Computed values

Compound  Symmetry  Method  Theoretical smallest direct bandgap minus fundamental bandgap of an isolated layer [eV]  Isolated-layer ionization energy IE (work function if metallic) [eV]  Vacuum potential step across an isolated monolayer [eV]  Theoretical ΔE_g (free-standing 1L − bulk) [eV]  Areal magnetization of an isolated monolayer [μB per nm²]
bismuthinite (Bi2S3)  No. 62  r2SCAN  0.09  6.02  0.00  0.00  0
BaPb2As2  R-3m  rev-vdW-DF2  0.00  3.94  0.00  0.54  0